Relaxed structures from a DFT study of these cases:
- B on Si's site with added H near the interface of Si3N4 on Si(001)
- B on Si's site near the interface of Si3N4 on Si(001)

They can include metastable forms and reference structures, such as a clean host or a free molecule. Learned potentials proposed many of the starting structures, and made any amorphous part.

A periodic cell (BH19N72Si162), relaxed in r2SCAN:
254
Lattice="11.5491 0 0 0 11.5491 0 0.5542 0.4135 28.1478" pbc="T T T"
N 6.869 3.528 0.047
Si 6.569 8.947 0.048
N 11.408 5.024 0.096
N 6.561 10.636 0.123
H 0.12 5.985 0.284
N 4.049 3.934 0.474
N 4.164 0.22 0.574
Si 9.719 0.454 0.802
Si 9.927 4.555 0.983
Si 9.724 8.466 0.973
Si 2.489 3.459 1.152
Si 5.649 3.798 1.234
Si 2.555 11.516 1.239
Si 2.821 7.724 1.331
Si 5.653 11.412 1.416
Si 5.217 7.831 1.551
Si 9.97 2.364 2.223
Si 2.132 5.665 2.35
Si 9.774 6.389 2.378
Si 5.892 5.815 2.533
Si 9.639 10.202 2.487
Si 5.997 1.907 2.598
Si 2.168 9.636 2.579
Si 2.272 1.801 2.709
Si 5.725 9.675 2.935
Si 8.048 2.147 3.744
Si 0.189 6.058 3.703
Si 0.205 2.141 3.791
Si 7.889 6.061 3.793
Si 0.106 9.881 3.775
Si 3.964 5.783 3.906
Si 7.834 9.844 3.959
Si 4.141 1.916 4.074
Si 3.846 9.733 4.222
Si 0.186 4.106 5.105
Si 7.938 4.076 5.119
Si 0.173 7.922 5.15
Si 0.173 0.222 5.203
Si 7.92 0.248 5.253
Si 4.05 3.925 5.303
Si 3.94 7.715 5.346
Si 7.885 7.901 5.272
Si 3.996 0.103 5.518
Si 9.835 4.06 6.516
Si 9.842 0.129 6.639
Si 2.064 4.034 6.558
Si 6.026 4.034 6.557
Si 5.941 7.842 6.597
Si 2.006 7.873 6.646
Si 9.845 7.899 6.6
Si 2.001 0.155 6.72
Si 6.02 0.176 6.684
Si 9.82 2.137 7.895
Si 9.825 5.952 7.929
Si 2.046 2.143 7.962
Si 5.982 2.145 7.969
Si 2.043 5.933 7.954
Si 5.968 5.934 7.955
Si 5.988 9.751 7.975
Si 1.893 9.754 8.091
Si 10.028 9.765 8.086
Si 11.689 2.124 9.329
Si 4.012 2.152 9.283
Si 7.92 2.163 9.3
Si 4.003 5.962 9.274
Si 7.893 5.957 9.3
Si 11.708 5.983 9.343
B 0.193 9.724 9.302
Si 7.953 9.718 9.306
Si 3.985 9.763 9.272
Si 0.433 11.502 10.265
Si 7.853 0.172 10.547
Si 4.054 0.169 10.564
Si 11.735 8.031 10.572
Si 3.995 4.072 10.663
Si 7.875 4.075 10.701
Si 11.718 4.066 10.726
Si 7.873 7.826 10.733
Si 4.01 7.855 10.686
H 10.933 11.477 11.485
Si 2.136 0.174 11.895
Si 5.953 0.216 11.921
Si 5.908 4.089 12.028
Si 9.841 7.818 12.027
Si 2.074 7.854 12.049
Si 2.106 4.085 12.079
Si 9.794 4.09 12.067
Si 5.913 7.828 12.083
Si 9.528 11.666 12.149
Si 2.122 2.088 13.298
Si 5.871 2.13 13.296
Si 9.796 2.112 13.295
Si 2.061 9.848 13.299
Si 5.958 9.86 13.274
Si 9.744 9.699 13.409
Si 5.876 5.917 13.544
Si 9.818 5.953 13.549
Si 2.119 5.955 13.557
Si 7.826 2.026 14.539
Si 11.734 2.014 14.589
Si 4.023 10.021 14.562
Si 7.813 9.714 14.713
Si 11.701 9.786 14.704
Si 4.001 2.18 14.76
Si 7.816 5.856 14.888
Si 11.76 5.93 14.965
Si 4.008 5.936 15.083
Si 7.841 11.717 15.925
Si 4.11 8.22 15.965
Si 11.634 11.722 16.021
Si 4.003 0.28 16.114
Si 7.868 3.758 16.071
Si 11.72 3.795 16.082
Si 7.755 7.844 16.167
Si 11.834 7.979 16.235
Si 3.983 3.804 16.543
H 9.601 9.786 17.122
Si 9.676 0.68 17.283
Si 9.798 3.157 17.272
Si 9.735 8.299 17.305
Si 2.352 8.678 17.394
Si 6.018 11.705 17.383
Si 1.988 11.786 17.396
Si 5.892 8.527 17.467
Si 6.168 3.225 17.634
Si 1.808 3.312 17.724
N 6.062 10.134 18.174
N 2.108 10.246 18.256
N 6.274 1.556 18.447
N 1.627 1.642 18.474
N 2.764 7.433 18.548
N 5.646 7.381 18.748
H 6.376 6.676 18.813
N 9.81 3.998 18.863
N 6.651 4.337 18.938
N 1.34 4.526 18.934
H 11.58 7.182 18.904
H 6.791 10.098 18.898
N 4.019 5.098 19.433
Si 4.172 6.831 19.411
N 11.131 9.891 19.437
Si 9.927 11.155 19.401
Si 1.351 7.332 19.544
Si 9.822 8.713 19.613
Si 8.23 4.067 19.663
Si 11.336 4.247 19.754
Si 1.245 10.149 19.792
Si 0.788 1.367 20.047
N 8.749 10.076 20.122
N 10.673 0.872 20.22
Si 6.421 1.686 20.21
Si 5.373 4.303 20.186
Si 2.473 4.89 20.264
H 10.053 1.652 20.405
N 7.832 2.617 20.603
N 1.632 8.732 20.553
N 5.112 2.706 20.697
N 0.513 2.926 20.653
N 1.746 6.33 20.818
N 1.596 11.536 20.805
H 4.011 10.254 20.868
N 9.301 7.758 20.983
H 6.135 8.663 21.035
N 8.4 5.045 21.079
N 4.156 7.171 21.186
N 10.957 5.064 21.265
N 6 0.56 21.498
Si 2.58 7.724 21.533
H 6.524 5.795 21.603
Si 8.355 9.213 21.601
N 5.787 5.104 21.662
Si 9.601 6.147 21.68
N 6.628 9.216 21.735
N 3.097 4.374 21.812
N 3.996 10.394 21.881
Si 11.257 3.484 22.042
Si 8.308 3.584 21.987
Si 4.894 1.794 22.153
Si 4.291 5.703 22.215
Si 2.661 11.472 22.229
Si 5.709 10.57 22.289
N 3.179 1.574 22.36
N 9.793 2.769 22.372
H 11.602 8.765 22.497
Si 2.514 3.105 22.836
H 11.035 11.56 22.801
N 11.315 7.966 23.05
N 2.417 8.076 23.119
N 0.829 3.039 23.215
N 8.974 9.534 23.23
N 9.295 6.411 23.416
N 8.001 3.803 23.699
N 5.45 2.03 23.812
Si 9.825 8.079 23.832
N 2.106 10.836 23.805
N 10.901 11.517 23.811
N 8.231 0.938 23.853
Si 9.114 2.409 23.897
N 4.226 5.942 23.919
Si 1.111 7.426 23.938
N 6.06 10.819 23.999
N 1.365 5.784 24.095
H 4.445 7.919 24.24
Si 9.237 11.075 24.178
Si 2.677 9.245 24.32
Si 6.597 0.878 24.442
N 3.091 3.524 24.375
H 0.603 5.271 24.531
Si 8.396 5.319 24.477
N 4.312 8.819 24.691
Si 11.993 2.741 24.84
Si 2.833 5.198 24.75
Si 0.808 11.537 24.775
N 7.049 6.296 24.885
Si 5.502 5.635 25.022
N 10.286 2.509 25.066
Si 4.475 2.791 25.069
N 1.414 8.431 25.33
Si 5.568 9.766 25.286
N 1.303 1.483 25.532
N 10.105 8.392 25.555
N 5.248 4.133 25.794
N 11.953 4.079 25.906
N 8.818 10.832 25.854
N 9.115 4.875 26.011
N 11.897 10.711 26.148
N 6.586 1.004 26.186
N 3.934 1.725 26.313
Si 10.31 3.716 26.25
N 6.991 8.835 26.282
Si 11.672 9.033 26.266
Si 6.777 7.071 26.445
Si 8.827 9.22 26.356
N 2.823 5.331 26.491
N 4.757 10.575 26.52
N 5.201 6.513 26.572
Si 2.316 1.712 26.942
Si 5.046 0.629 27.002
H 4.049 10.032 26.996
Si 8.01 11.934 27.032
Si 4.452 5.056 27.077
Si 1.424 4.57 27.164
H 10.262 3.246 27.632
Si 8.59 5.078 27.685
N 7.799 6.579 27.69
Si 12.006 11.074 27.828
N 9.044 1.323 27.9
N 2.068 3.177 27.941
H 2.996 8.32 28.047
N 11.611 9.244 28.031
N 2.047 11.879 27.995
H 7.763 2.974 28.143
H 8.39 7.308 28.078
N 8.851 8.998 28.066

A periodic cell (BH19N72Si162), relaxed in r2SCAN:
254
Lattice="11.5491 0 0 0 11.5491 0 0.5542 0.4135 28.1478" pbc="T T T"
N 6.865 3.519 0.045
Si 6.566 8.943 0.046
N 11.402 5.018 0.096
N 6.559 10.632 0.123
H 0.11 5.98 0.283
N 4.044 3.924 0.472
N 4.16 0.216 0.573
Si 9.715 0.45 0.802
Si 9.921 4.547 0.981
Si 9.72 8.462 0.972
Si 2.484 3.452 1.15
Si 5.644 3.788 1.23
Si 2.551 11.511 1.238
Si 2.818 7.719 1.33
Si 5.648 11.407 1.415
Si 5.214 7.828 1.552
Si 9.963 2.357 2.225
Si 2.127 5.656 2.345
Si 9.766 6.381 2.375
Si 5.885 5.805 2.521
Si 9.633 10.197 2.487
Si 5.99 1.899 2.599
Si 2.163 9.63 2.578
Si 2.266 1.795 2.708
Si 5.718 9.674 2.937
Si 8.04 2.138 3.746
Si 0.182 6.043 3.695
Si 0.199 2.132 3.791
Si 7.877 6.048 3.783
Si 0.099 9.873 3.773
Si 3.962 5.768 3.896
Si 7.828 9.842 3.96
Si 4.133 1.904 4.076
Si 3.838 9.728 4.224
Si 0.179 4.096 5.105
Si 7.926 4.069 5.117
Si 0.166 7.907 5.138
Si 0.164 0.212 5.204
Si 7.912 0.243 5.263
Si 4.044 3.915 5.3
Si 3.944 7.699 5.328
Si 7.861 7.887 5.257
Si 3.98 0.097 5.529
Si 9.824 4.045 6.511
Si 9.84 0.121 6.648
Si 2.059 4.013 6.557
Si 6.016 4.027 6.56
Si 2.01 7.84 6.617
Si 5.929 7.839 6.602
Si 9.822 7.861 6.567
Si 1.978 0.14 6.734
Si 6.007 0.172 6.691
Si 9.801 2.134 7.907
Si 2.049 5.916 7.946
Si 9.811 5.936 7.925
Si 2.041 2.132 7.976
Si 5.973 2.141 7.976
Si 5.964 5.93 7.957
Si 9.969 9.715 8.046
Si 5.966 9.75 7.985
Si 1.899 9.705 8.059
B 11.713 9.499 9.17
Si 4.004 2.158 9.292
Si 7.905 2.152 9.313
Si 11.681 2.234 9.324
Si 4.001 5.962 9.277
Si 7.887 5.953 9.305
Si 11.708 5.977 9.322
Si 7.928 9.725 9.319
Si 3.961 9.761 9.284
H 0.266 10.679 9.793
Si 4.014 0.178 10.572
Si 7.878 0.175 10.578
Si 11.72 7.972 10.583
Si 3.996 4.078 10.672
Si 7.876 4.072 10.707
Si 11.714 4.123 10.747
Si 7.869 7.825 10.734
Si 4.009 7.854 10.692
Si 11.704 0.403 10.773
Si 5.943 0.219 11.91
Si 2.143 0.228 11.989
Si 5.911 4.091 12.036
Si 9.832 7.814 12.039
Si 9.748 11.673 11.989
Si 2.112 4.105 12.092
Si 9.791 4.09 12.084
Si 5.913 7.831 12.089
Si 2.074 7.867 12.053
Si 5.881 2.129 13.299
Si 9.806 2.083 13.269
Si 2.066 9.855 13.323
Si 5.972 9.87 13.269
Si 2.149 2.139 13.367
Si 9.796 9.746 13.35
Si 5.879 5.922 13.55
Si 2.123 5.974 13.569
Si 9.814 5.955 13.56
Si 7.848 2.03 14.526
Si 11.727 2.033 14.597
Si 4.042 10.027 14.564
Si 7.859 9.743 14.669
Si 11.705 9.788 14.712
Si 4.035 2.205 14.793
Si 7.818 5.866 14.897
Si 11.76 5.939 14.973
Si 4.016 5.948 15.093
Si 7.852 11.726 15.916
Si 4.118 8.231 15.97
Si 11.641 11.732 16.021
Si 4.012 0.286 16.12
Si 7.874 3.76 16.065
Si 11.72 3.806 16.093
Si 7.77 7.874 16.142
Si 11.838 7.986 16.242
Si 3.998 3.823 16.566
H 9.61 9.795 17.132
Si 9.681 0.686 17.284
Si 9.8 3.164 17.277
Si 9.739 8.307 17.306
Si 2.358 8.684 17.396
Si 6.03 11.709 17.381
Si 1.993 11.793 17.398
Si 5.907 8.537 17.462
Si 6.178 3.232 17.636
Si 1.813 3.317 17.728
N 6.076 10.141 18.176
N 2.111 10.252 18.258
N 6.284 1.56 18.446
N 1.632 1.647 18.477
N 2.772 7.439 18.549
N 5.657 7.384 18.739
H 6.387 6.678 18.806
N 9.813 4.004 18.868
N 6.659 4.343 18.942
N 1.345 4.531 18.938
H 11.587 7.185 18.903
H 6.808 10.105 18.897
N 4.026 5.104 19.435
Si 4.183 6.838 19.408
N 11.133 9.892 19.439
Si 9.929 11.157 19.401
Si 1.358 7.336 19.544
Si 9.824 8.714 19.614
Si 8.235 4.071 19.668
Si 11.339 4.252 19.757
Si 1.246 10.152 19.793
Si 0.789 1.37 20.047
N 8.751 10.078 20.124
N 10.675 0.873 20.221
Si 6.425 1.688 20.209
Si 5.379 4.306 20.187
Si 2.479 4.896 20.264
H 10.054 1.655 20.4
N 7.835 2.62 20.605
N 1.637 8.736 20.552
N 5.115 2.708 20.696
N 0.514 2.928 20.654
N 1.752 6.335 20.819
N 1.597 11.538 20.807
H 4.011 10.258 20.867
N 9.302 7.759 20.985
H 6.136 8.665 21.034
N 8.402 5.047 21.085
N 4.164 7.176 21.185
N 10.96 5.067 21.268
N 6.001 0.561 21.497
Si 2.586 7.729 21.532
H 6.528 5.796 21.607
Si 8.356 9.214 21.601
N 5.79 5.105 21.665
Si 9.604 6.149 21.683
N 6.629 9.217 21.735
N 3.1 4.376 21.812
N 3.996 10.396 21.88
Si 11.258 3.485 22.043
Si 8.309 3.585 21.989
Si 4.896 1.795 22.151
Si 4.294 5.706 22.215
Si 2.661 11.474 22.229
Si 5.709 10.572 22.288
N 3.181 1.576 22.358
N 9.793 2.771 22.376
H 11.601 8.762 22.493
Si 2.514 3.106 22.834
H 11.033 11.561 22.8
N 11.314 7.965 23.05
N 2.418 8.076 23.118
N 0.83 3.038 23.215
N 8.973 9.534 23.232
N 9.295 6.411 23.419
N 8 3.802 23.702
N 5.449 2.029 23.812
Si 9.825 8.078 23.832
N 2.107 10.836 23.806
N 10.9 11.516 23.811
N 8.23 0.937 23.854
Si 9.114 2.407 23.899
N 4.226 5.943 23.92
Si 1.112 7.426 23.936
N 6.06 10.818 23.999
N 1.365 5.783 24.094
H 4.444 7.917 24.239
Si 9.236 11.074 24.179
Si 2.677 9.245 24.32
Si 6.596 0.877 24.442
N 3.09 3.524 24.374
H 0.602 5.271 24.529
Si 8.395 5.318 24.479
Si 2.832 5.197 24.75
N 4.311 8.817 24.69
Si 11.993 2.739 24.839
Si 0.807 11.535 24.775
N 7.048 6.293 24.887
Si 5.5 5.633 25.023
N 10.285 2.505 25.067
Si 4.474 2.789 25.068
N 1.413 8.43 25.329
Si 5.567 9.764 25.285
N 1.301 1.481 25.532
N 10.104 8.39 25.556
N 5.246 4.13 25.794
N 11.952 4.079 25.903
N 8.816 10.83 25.855
N 9.113 4.871 26.013
N 11.894 10.709 26.148
N 6.583 1.001 26.186
N 3.932 1.723 26.313
Si 10.311 3.713 26.25
N 6.989 8.832 26.282
Si 11.67 9.031 26.265
Si 6.775 7.068 26.447
Si 8.825 9.217 26.356
N 2.82 5.328 26.491
N 4.755 10.573 26.519
N 5.199 6.51 26.574
Si 2.313 1.709 26.94
Si 5.043 0.626 27
H 4.047 10.029 26.994
Si 8.007 11.931 27.032
Si 4.449 5.052 27.077
Si 1.421 4.567 27.163
H 10.268 3.243 27.632
Si 8.585 5.071 27.685
N 7.796 6.573 27.692
Si 12.003 11.07 27.827
N 9.04 1.321 27.901
N 2.063 3.173 27.94
H 2.993 8.317 28.046
N 11.608 9.241 28.031
N 2.043 11.875 27.994
H 7.761 2.965 28.139
H 8.39 7.301 28.078
N 8.847 8.994 28.066

A periodic cell (BH19N72Si162), relaxed in r2SCAN:
254
Lattice="11.5491 0 0 0 11.5491 0 0.5542 0.4135 28.1478" pbc="T T T"
N 6.857 3.53 0.05
Si 6.561 8.948 0.044
N 11.401 5.025 0.094
N 6.557 10.637 0.127
H 0.106 5.99 0.273
N 4.031 3.933 0.469
N 4.155 0.221 0.574
Si 9.713 0.458 0.799
Si 9.922 4.555 0.982
Si 9.717 8.468 0.973
Si 2.473 3.459 1.149
Si 5.628 3.798 1.228
Si 2.546 11.518 1.239
Si 2.808 7.723 1.331
Si 5.642 11.412 1.415
Si 5.204 7.833 1.546
Si 9.963 2.366 2.224
Si 2.12 5.664 2.353
Si 9.767 6.389 2.38
Si 5.865 5.81 2.524
Si 9.628 10.205 2.485
Si 5.973 1.913 2.593
Si 2.159 9.637 2.579
Si 2.26 1.803 2.708
Si 5.704 9.676 2.932
Si 8.025 2.168 3.726
Si 0.181 6.056 3.711
Si 0.197 2.146 3.798
Si 7.864 6.04 3.769
Si 0.093 9.883 3.771
Si 3.946 5.782 3.912
Si 7.815 9.848 3.947
Si 4.124 1.919 4.079
Si 3.831 9.734 4.228
Si 0.183 4.108 5.119
Si 7.928 4.078 5.131
Si 0.176 0.217 5.205
Si 7.861 0.271 5.217
Si 0.175 7.931 5.151
Si 7.819 7.881 5.229
Si 4.038 3.926 5.311
Si 3.908 7.716 5.354
Si 3.965 0.107 5.523
Si 9.833 4.06 6.53
Si 9.79 7.816 6.52
Si 9.795 0.223 6.574
Si 2.059 4.029 6.576
Si 6.014 4.03 6.568
Si 5.909 7.835 6.605
Si 5.989 0.188 6.689
Si 1.989 7.885 6.682
Si 1.984 0.162 6.754
Si 9.583 9.771 7.807
Si 9.822 2.156 7.942
Si 2.032 2.149 7.992
Si 5.971 2.147 7.988
Si 2.048 5.931 7.966
Si 5.963 5.93 7.968
Si 9.823 5.948 7.959
Si 5.925 9.756 7.97
Si 1.93 9.767 8.139
H 10.874 9.659 8.782
Si 7.907 2.15 9.32
Si 4.003 2.15 9.303
Si 7.887 5.947 9.315
Si 4.005 5.959 9.294
Si 3.985 9.775 9.322
Si 11.7 2.088 9.375
Si 11.726 5.983 9.362
Si 7.82 9.739 9.369
B 0.427 9.749 9.546
Si 4.029 0.183 10.609
Si 7.908 0.19 10.615
Si 0.212 11.55 10.55
Si 4 4.07 10.684
Si 7.887 4.066 10.72
Si 11.719 4.058 10.731
Si 4.032 7.848 10.711
Si 0.241 7.983 10.661
Si 7.896 7.81 10.751
Si 2.102 0.19 11.949
Si 5.964 0.222 11.93
Si 9.852 11.642 11.93
Si 5.918 4.084 12.044
Si 2.109 4.078 12.095
Si 9.811 4.069 12.087
Si 2.127 7.843 12.115
Si 5.937 7.827 12.106
Si 9.863 7.816 12.063
Si 9.831 2.039 13.236
Si 2.146 2.095 13.341
Si 5.896 2.126 13.316
Si 2.095 9.855 13.338
Si 5.99 9.869 13.284
Si 9.805 9.758 13.352
Si 2.144 5.936 13.591
Si 5.895 5.912 13.561
Si 9.83 5.938 13.56
Si 7.879 2.01 14.512
Si 11.735 2.019 14.589
Si 4.061 10.02 14.581
Si 7.877 9.735 14.68
Si 11.719 9.778 14.712
Si 4.029 2.185 14.782
Si 7.837 5.851 14.902
Si 11.772 5.927 14.981
Si 4.033 5.928 15.107
Si 7.863 11.719 15.919
Si 4.131 8.218 15.978
Si 11.652 11.723 16.02
Si 4.024 0.28 16.129
Si 7.891 3.74 16.059
Si 11.728 3.791 16.09
Si 7.782 7.862 16.147
Si 11.848 7.978 16.245
Si 4.005 3.803 16.562
H 9.62 9.787 17.137
Si 9.693 0.677 17.285
Si 9.811 3.152 17.279
Si 9.75 8.298 17.309
Si 2.367 8.678 17.398
Si 6.042 11.701 17.384
Si 2 11.786 17.401
Si 5.919 8.527 17.468
Si 6.189 3.218 17.632
Si 1.819 3.309 17.728
N 6.088 10.133 18.178
N 2.118 10.246 18.262
N 6.296 1.551 18.45
N 1.637 1.64 18.482
N 2.781 7.435 18.553
H 6.398 6.675 18.821
N 5.669 7.38 18.751
N 9.82 3.997 18.869
N 6.666 4.335 18.937
N 1.351 4.525 18.938
H 11.594 7.181 18.905
H 6.822 10.097 18.897
N 4.032 5.101 19.436
Si 4.191 6.834 19.412
N 11.139 9.888 19.446
Si 9.935 11.153 19.403
Si 1.365 7.332 19.544
Si 9.829 8.71 19.616
Si 8.241 4.066 19.666
Si 11.345 4.249 19.756
Si 1.252 10.147 19.794
Si 0.792 1.366 20.049
N 8.755 10.075 20.124
N 10.678 0.868 20.228
Si 6.43 1.685 20.211
Si 5.386 4.3 20.182
Si 2.485 4.892 20.263
H 10.057 1.652 20.398
N 7.838 2.618 20.61
N 1.643 8.732 20.555
N 5.118 2.704 20.693
N 0.516 2.925 20.656
N 1.757 6.33 20.821
N 1.6 11.534 20.809
H 4.011 10.248 20.873
N 9.306 7.758 20.989
H 6.14 8.667 21.033
N 8.405 5.046 21.083
N 4.168 7.171 21.189
N 10.964 5.066 21.269
N 6.004 0.56 21.501
Si 2.59 7.723 21.534
H 6.531 5.792 21.603
Si 8.359 9.214 21.601
N 5.795 5.098 21.663
Si 9.607 6.147 21.683
N 6.632 9.216 21.737
N 3.104 4.371 21.812
N 3.999 10.394 21.884
Si 11.259 3.484 22.042
Si 8.309 3.586 21.99
Si 4.897 1.795 22.15
Si 4.299 5.7 22.212
Si 2.663 11.472 22.23
Si 5.712 10.571 22.289
N 3.182 1.573 22.36
N 9.794 2.774 22.38
H 11.6 8.762 22.49
Si 2.515 3.104 22.834
H 11.032 11.565 22.801
N 11.315 7.969 23.052
N 2.42 8.076 23.12
N 0.83 3.037 23.215
N 8.972 9.535 23.234
N 9.297 6.41 23.421
N 7.998 3.804 23.704
N 5.449 2.031 23.813
Si 9.824 8.079 23.833
N 2.107 10.837 23.808
N 10.899 11.519 23.811
N 8.23 0.939 23.857
Si 9.112 2.41 23.901
N 4.228 5.941 23.918
Si 1.112 7.427 23.936
N 6.06 10.819 24.001
N 1.365 5.784 24.089
H 4.446 7.92 24.238
Si 9.236 11.076 24.179
Si 2.677 9.245 24.321
Si 6.595 0.878 24.442
N 3.088 3.524 24.375
H 0.602 5.269 24.519
Si 8.396 5.32 24.48
Si 2.832 5.198 24.744
N 4.31 8.818 24.695
Si 11.989 2.741 24.838
Si 0.807 11.537 24.774
N 7.048 6.296 24.889
Si 5.501 5.634 25.022
N 10.283 2.506 25.072
Si 4.473 2.791 25.067
N 1.412 8.43 25.331
Si 5.565 9.767 25.286
N 1.298 1.483 25.534
N 10.103 8.392 25.558
N 5.244 4.132 25.795
N 11.948 4.083 25.9
N 8.816 10.833 25.858
N 9.11 4.873 26.018
N 11.894 10.711 26.148
N 6.581 1.004 26.188
N 3.929 1.727 26.314
Si 10.309 3.717 26.252
N 6.988 8.835 26.285
Si 11.669 9.033 26.265
Si 6.773 7.071 26.447
Si 8.825 9.221 26.357
N 2.816 5.333 26.486
N 4.755 10.574 26.523
N 5.197 6.513 26.573
Si 2.309 1.715 26.939
Si 5.04 0.63 27
H 4.043 10.032 26.993
Si 8.005 11.935 27.032
Si 4.443 5.057 27.073
Si 1.417 4.573 27.158
H 10.274 3.254 27.637
Si 8.581 5.077 27.688
N 7.792 6.579 27.696
Si 12 11.074 27.826
N 9.035 1.329 27.901
N 2.056 3.179 27.939
H 2.979 8.317 28.048
N 11.605 9.246 28.032
N 2.039 11.882 27.996
H 7.749 2.975 28.144
H 8.388 7.308 28.077
N 8.844 8.998 28.067
